With r²SCAN+rVV10, we obtain for an inhibitor layer of butanethiol (bound by BuSH → C4H9S* + H*) on clean CoSi2(111) terminated by a Si-Co-Si trilayer (1.10 nm² cell, 0.9 molecules per nm²) a mean interatomic distance of the S-Co bonds to the surface of 2.31 Å, a mean interatomic distance of the S-Si bonds to the surface of 2.18 Å, a mean q_B of the largest adsorbed fragment of each molecule of -0.52 e and an inhibitor-induced change in the dipole moment of the cell, relative to the uninhibited surface, positive if its positive end points away from the surface of 0.49 e Å.